First-principles data

Compound  Symmetry  System  Functional  Remark  Lattice thermal conductivity κL (300 K, 1e17 defects/cm³) [W/m·K]  κph (T = 300 K, n_def = 1 × 10¹⁸ cm⁻³) [W/m·K]  Phonon contribution to the thermal conductivity at 300 K with 1 × 10¹⁹ defects per cm³ [W/m·K]  kph (300 K, defect conc. 1e20 cm⁻³) [W/m·K]
4H-SiC  P63mc  La on C's site, 4H polytype, hexagonal (h) C site, charge +3, La relaxed off the site, no free-carrier scattering, averaged over directions  HSE06 (partly with r2SCAN force constants) + T-matrix and Boltzmann transport  the same calculation in r2SCAN missed its lab check on dopants that give free carriers; the defect's scattering is probably a little low; from a small supercell, whose images affect the defect strongly  466  424  277  104